BaSiO3 (P212121), (001) surface, 12.4 Å thick film | HSE06 | computed minimum direct energy gap: 5.351 eV
intermetallic HfAu5 (Cmmm), (010) surface, 12.0 Å thick film | PBEsol | surface energy γ: 1.12 J m-2
Cs2TeCl4Br2 (I4/mmm) | PBEsol+D3(BJ) (remark: doubtful: it includes the strain energy of another functional's geometry) | heat of formation: -1.54 eV atom⁻¹
YCuSe2 (P2/m) | PBEsol (remark: doubtful) | mean high-frequency relative permittivity: 10.50 | polarization-averaged long-wavelength refractive index: 3.241
potassium calcium tin sulfide K2CaSn2S4 (C2/m) | HISS | computed electronic band gap: 1.86 eV
Pt2Pd (I4/mmm), (110) surface, 9.8 Å film | EAM (force field) | surface energy γ: 2.09 J m-2
In6Ga2As7Sb (Cm), neutral As vacancy (site 5 of 7), 48-atom cell, from the pure elements | r2SCAN (remark: doubtful) | energy of formation: 2.76 eV
iron thallium tin oxide Fe2TlSnO6 (R3), substitutional Mn impurity at the Fe site (site 2 of 2), 1/8 substitution | r2SCAN (remark: doubtful: the cells may differ in a second way, such as a distortion that only some of them made, so their differences needn't come from the stated change) | substitution energy: -1.38 eV
intermetallic Ti2CuSn (P4/mmm), neutral missing Sn atom, 32 atoms per supercell, pure elements as reference | r2SCAN | energy of formation: 3.45 eV
magnesium aluminum selenide MgAl2Se4 (R-3m) | MACE-MPA-0+D3(BJ) (machine-learned potential) | heat of formation: -0.97 eV atom⁻¹
intermetallic NiIn5 (I4/mcm), neutral missing Ni atom, 24-atom supercell, In-rich conditions | HSE06 (remark: doubtful: it includes the strain energy of another functional's geometry) | energy of formation: 0.48 eV
half-Heusler VRuSb (F-43m), (110) surface, 10.6 Å film | HSE06 | ionisation energy: 4.63 eV